Computed values

## Zr2Ni3 in Cmce
DFT-PBEsol results
electronic density of states near the Fermi level (within about 0.2 eV): 1.079 states/eV per atom
shear modulus (VRH average): 49.51 GPa
aggregate Young's modulus Y (VRH): 135.2 GPa
Poisson's ratio νH in the Hill approximation: 0.365
longitudinal sound speed in the polycrystalline material: 5.395 km/s
vt (polycrystal): 2.487 km/s

## CoTi2Te4 in C2/m
vdW-DF-C09 results
electronic density of states near the Fermi level (within about 0.2 eV): 0.745 states/eV per atom

## FeB-type titanium monoboride, +2.4% (010) biaxial strain
rVV10 results
electronic density of states near the Fermi level (within about 0.2 eV): 0.547 states/eV per atom
strain energy: 18.12 meV atom⁻¹
average of the two in-plane principal stresses (tension taken as positive): 10.76 GPa

## Ti2MnRh2CuGa2 in P-4m2, tetragonal
DFT-PBEsol results
electronic density of states near the Fermi level (within about 0.2 eV): 0.345 states/eV per atom
shear modulus (VRH average): 85.80 GPa
aggregate Young's modulus Y (VRH): 225.2 GPa
elastic stiffness coefficient c11: 327.1 GPa
elastic stiffness coefficient c12: 112.9 GPa
elastic stiffness coefficient c13: 162.8 GPa

## WNb2Ge2Si4 in C2/m, monoclinic, ε_[001] = +1%, uniaxial
DFT-PBEsol results
electronic density of states near the Fermi level (within about 0.2 eV): 0.273 states/eV per atom
strain energy: 1.639 meV atom⁻¹
uniaxial stress (tension positive): 3.590 GPa

## Y3Pd2Zn4 in C2/m, monoclinic
MS-B86bl results
electronic density of states near the Fermi level (within about 0.2 eV): 0.663 states/eV per atom

## La5As4Sb in I4/mmm, +1.5% biaxial strain in the (001) plane
SG4 results
electronic density of states near the Fermi level (within about 0.2 eV): 0.102 states/eV per atom
strain energy: 6.864 meV atom⁻¹
average of the two in-plane principal stresses (tension taken as positive): 2.457 GPa

## NiPd2Fe in P4/mmm, tetragonal
DFT (r2SCAN) results
electronic density of states near the Fermi level (within about 0.2 eV): 0.624 states/eV per atom
spin polarization ratio near the Fermi energy: -60.89 %
shear modulus (VRH average): 79.38 GPa
aggregate Young's modulus Y (VRH): 209.3 GPa
elastic stiffness coefficient c11: 265.1 GPa
elastic stiffness coefficient c12: 145.5 GPa